r2SCAN meta-GGA run on thallium aluminum sulfide TlAl2S3 (P-3m1, no. 164) finished: mass density = 4.22 g/cc, energy above the convex hull of competing phases = 97 meV per atom, cohesive energy E_c = 3.99 eV per atom, density of states at the Fermi level = 0.16 per eV per atom
r2SCAN meta-GGA run on scandium titanium oxide ScTi8O6 (P2/c, no. 13) finished: mass density = 4.73 g/cc, energy above the convex hull of competing phases = 38 meV per atom, cohesive energy E_c = 6.27 eV per atom, density of states at the Fermi level = 0.25 per eV per atom
r2SCAN meta-GGA run on Sr17O16(O2) (P-6m2, no. 187) finished: mass density = 4.66 g/cc, energy above the convex hull of competing phases = 143 meV per atom, cohesive energy E_c = 5.09 eV per atom
r2SCAN meta-GGA run on scandium oxide ScO (Fm-3m, no. 225) finished: mass density = 4.61 g/cc, energy above the convex hull of competing phases = 98 meV per atom, cohesive energy E_c = 6.55 eV per atom, density of states at the Fermi level = 0.45 per eV per atom
r2SCAN+U+rVV10 run on lead nickel fluoride Pb2NiF6 (P-3m1, no. 164) finished: mass density = 8.39 g/cc, energy above the convex hull of competing phases = 42 meV per atom
r2SCAN meta-GGA run on manganese titanium oxide MnTi3O7 (P-1, no. 2) finished: mass density = 4.40 g/cc, energy above the convex hull of competing phases = 27 meV per atom, cohesive energy E_c = 6.45 eV per atom
r2SCAN+rVV10 run on lithium silver arsenide Li2AgAs (F-43m, no. 216) finished: mass density = 5.32 g/cc, energy above the convex hull of competing phases = 42 meV per atom, cohesive energy E_c = 2.88 eV per atom
r2SCAN+rVV10 run on SrTh2GeBiSb (P3m1) finished: mass density = 8.05 g/cc, energy above the convex hull of competing phases = 39 meV per atom, cohesive energy E_c = 5.02 eV per atom, density of states at the Fermi level = 0.16 per eV per atom
DFT (PBEsol) run on BiCdZnO2(PO4) (Pnma, no. 62) finished: mass density = 6.51 g/cc, energy above the convex hull of competing phases = 13 meV per atom
r2SCAN meta-GGA run on Cr2Zr2TiO12 (Pbcn) finished: mass density = 3.01 g/cc, energy above the convex hull of competing phases = 44 meV per atom, cohesive energy E_c = 6.03 eV per atom
r2SCAN meta-GGA run on Gd3Mg2Si3O11N (I-4, no. 82) finished: mass density = 5.84 g/cc, energy above the convex hull of competing phases = 20 meV per atom, cohesive energy E_c = 6.47 eV per atom
r2SCAN meta-GGA run on KZr30Ge8N10Te4 (P2/m, no. 10) finished: mass density = 6.54 g/cc, cohesive energy E_c = 6.19 eV per atom, density of states at the Fermi level = 0.37 per eV per atom
r2SCAN+rVV10 run on lanthanum carbide LaC9 (P-62m, no. 189) finished: mass density = 3.65 g/cc, energy above the convex hull of competing phases = 33 meV per atom, cohesive energy E_c = 7.45 eV per atom, density of states at the Fermi level = 0.17 per eV per atom
r2SCAN+rVV10 run on lithium vanadium sulfide Li16V3S11 (R-3m, no. 166) finished: mass density = 2.27 g/cc, energy above the convex hull of competing phases = 43 meV per atom, cohesive energy E_c = 3.92 eV per atom
r2SCAN meta-GGA run on manganese niobium nitride MnNb35N18 (Cm, no. 8) finished: mass density = 8.15 g/cc, energy above the convex hull of competing phases = 16 meV per atom, cohesive energy E_c = 6.85 eV per atom, density of states at the Fermi level = 0.37 per eV per atom
r2SCAN meta-GGA run on sodium magnesium aluminum boride NaMg2AlB4 (P63/mmc, no. 194) finished: mass density = 2.33 g/cc, energy above the convex hull of competing phases = 83 meV per atom, cohesive energy E_c = 4.16 eV per atom, density of states at the Fermi level = 0.20 per eV per atom